PET-MAD-S 1.6+D3(BJ) (machine-learned potential) gives a Ge atom occupying a Ga lattice site (next to 2 As and 2 P) in orthorhombic ordered GaP0.75As0.25 (space group Amm2) (1/16 substitution) an energy of substitution of 0.96 eV.